Calculated properties

crystal & space group & system & theory & remark & first plasmon energy E$_p$ (best-conducting or mean polarisation) [eV] \\
\hline
ordered Sr$_{0.5}$Ca$_{3.5}$Pd & C2/m, no. 12 & - & r2SCAN, for the best-conducting or the mean polarisation & - & 9.13 \\
HgNb$_3$S$_6$ (mercury niobium sulfide) & P$\bar{6}$m2, no. 187 & wavelength: 555, thickness: 200 & PBEsol, for the best-conducting or the mean polarisation & above a zero of ε1 at 1.28 eV that is too damped to count & 19.94 \\
K3RhGe & P4/nmm & - & r2SCAN, for the best-conducting or the mean polarisation & - & 4.86 \\
AgOsO2Cl2 & Amm2 & - & r2SCAN, for the best-conducting or the mean polarisation & - & 2.54 \\